Task: estimate the GLLB-SC result for NaMgBO3 in #15 (+1% axial strain in the [100] direction) (remark: doubtful).
Answer: direction-averaged hole mass mh (harmonic mean) 1.921 mₑ

Task: estimate the GGA-PBE result for Sc2InAlO6 in #146.
Answer: direction-averaged hole mass mh (harmonic mean) 1.676 mₑ

Q: What does GLLB-SC give for Li8HfO6 in #148 ((0001) plane strained biaxially by -1%)?
A: The direction-averaged hole mass mh (harmonic mean) is 1.825 mₑ.

Task: estimate the GGA-PBEsol result for a nanosheet of Sn2SeTe.
Answer: direction-averaged hole mass mh (harmonic mean) 0.054 mₑ

Q: What does AM05 give for BaSrHf2O6 in P4/mmm (+2% uniaxial strain along [001], other dimensions held) (remark: doubtful)?
A: The direction-averaged hole mass mh (harmonic mean) is 1.237 mₑ.

Task: estimate the r²SCAN result for SnSi6C7 in #160 ((0001) plane strained biaxially by +2%).
Answer: direction-averaged hole mass mh (harmonic mean) 0.619 mₑ, strain energy per atom 14.37 meV per atom and ⟨σ∥⟩ (tension positive) 10.08 GPa

Task: estimate the GGA-PBEsol result for Cs6O2BrI in #123.
Answer: direction-averaged hole mass mh (harmonic mean) 0.938 mₑ

Q: What does PBE+D3(BJ) give for BiSeCl in #62?
A: The direction-averaged hole mass mh (harmonic mean) is 1.139 mₑ.

Task: estimate the GGA-PBEsol result for Sc2YLuO6 in #156.
Answer: direction-averaged hole mass mh (harmonic mean) 0.836 mₑ

Q: What does LDA give for ScInGa2O6 in #8 ((001) plane strained biaxially by -1%) (remark: doubtful)?
A: The direction-averaged hole mass mh (harmonic mean) is 4.088 mₑ.

Task: estimate the r²SCAN result for rutile TiO2 in #136.
Answer: direction-averaged hole mass mh (harmonic mean) 2.591 mₑ
Experimentally, TiO2 (anatase, I41/amd) has a hole mass of 0.8 m_e (298 K).

Task: estimate the GGA-PBE result for Zn2SnGeO6 in #12 (-1% axial strain in the [001] direction) (remark: doubtful).
Answer: direction-averaged hole mass mh (harmonic mean) 1.473 mₑ

Q: What does rev-vdW-DF2 give for Sn2Ge2SSe3 in #6?
A: The direction-averaged hole mass mh (harmonic mean) is 0.314 mₑ.

Task: estimate the GGA-PBE result for CuCl in #216 (cell parameters taken from CuBr) (remark: doubtful: the gap is so narrow that the bands may be inverted).
Answer: direction-averaged hole mass mh (harmonic mean) 0.786 mₑ
In the lab, unstrained CuCl (F-43m) shows a hole mass of 1.8 m_e (from exciton reduced and total masses, exciton spectroscopy).

Q: What does TPSS give for NaCl-type NaI ((111) plane strained biaxially by -1%)?
A: The direction-averaged hole mass mh (harmonic mean) is 0.798 mₑ, the strain energy per atom is 0.868 meV per atom and the ⟨σ∥⟩ (tension positive) is -0.301 GPa.

Q: What does r²SCAN give for Sb2Cl3Br3 in #6?
A: The direction-averaged hole mass mh (harmonic mean) is 2.027 mₑ.

Task: estimate the r2SCAN+rVV10 result for InGa3AlP5 in #160.
Answer: direction-averaged hole mass mh (harmonic mean) 0.296 mₑ

Task: estimate the r²SCAN result for Al5PAs4 in #8 (cell parameters taken from Ga5PAs4).
Answer: direction-averaged hole mass mh (harmonic mean) 0.292 mₑ

Task: estimate the r²SCAN result for TiGe3O8 in Immm.
Answer: direction-averaged hole mass mh (harmonic mean) 1.526 mₑ

Q: What does GGA-PBEsol give for HgZnS2 in #3 (ε = +2.4% along [001], all other strain components zero) (remark: doubtful: the gap is so narrow that the bands may be inverted)?
A: The direction-averaged hole mass mh (harmonic mean) is 0.694 mₑ.

Q: What does vdW-DF-cx give for Cs2PbSnCl6 in #123 (strained +1.5% in shear between [110] and [001])?
A: The direction-averaged hole mass mh (harmonic mean) is 0.155 mₑ.

Task: estimate the r²SCAN result for a nanosheet of As2Te3 (biaxial strain ε∥ = +2.4%).
Answer: direction-averaged hole mass mh (harmonic mean) 0.352 mₑ, strain energy per atom 6.464 meV per atom and mean normal membrane stress (tension positive) 1.002 N/m

Task: estimate the PBE+D3(BJ) result for In4Al3P7 in #160.
Answer: direction-averaged hole mass mh (harmonic mean) 0.231 mₑ

Q: What does LDA give for Cu2BiGaO4 in #164?
A: The direction-averaged hole mass mh (harmonic mean) is 1.790 mₑ.

Task: estimate the GGA-PBE result for Pb4S2SeTe in #10 (remark: doubtful).
Answer: direction-averaged hole mass mh (harmonic mean) 0.131 mₑ

Q: What does rVV10 give for WMo3S8 in #187?
A: The direction-averaged hole mass mh (harmonic mean) is 0.789 mₑ, the G_Hill is 36.52 GPa, the isotropic Young's modulus in the Voigt–Reuss–Hill (VRH) scheme is 90.60 GPa, the single-crystal elastic constant C11 is 211.3 GPa and the single-crystal elastic constant C12 is 54.62 GPa.

Q: What does LDA give for t-ZrO2 (+1.2% axial strain in the [110] direction) (remark: doubtful)?
A: The direction-averaged hole mass mh (harmonic mean) is 1.453 mₑ.

Q: What does GGA-PBE give for Ag2CdSiSe4 in Aem2 (remark: doubtful)?
A: The direction-averaged hole mass mh (harmonic mean) is 0.270 mₑ.

Task: estimate the optB88-vdW result for LiInCl2 in #123.
Answer: direction-averaged hole mass mh (harmonic mean) 0.802 mₑ

Task: estimate the AM05 result for Pb2SSe in P-4m2 (remark: doubtful).
Answer: direction-averaged hole mass mh (harmonic mean) 0.599 mₑ

Q: What does GGA-PBEsol give for Os2Si3 in Pbcn?
A: The direction-averaged hole mass mh (harmonic mean) is 0.257 mₑ.

Task: estimate the r²SCAN result for KInP2S7 in #5 ((010) plane strained biaxially by -1.5%).
Answer: direction-averaged hole mass mh (harmonic mean) 1.354 mₑ, strain energy per atom 1.886 meV per atom and ⟨σ∥⟩ (tension positive) -0.749 GPa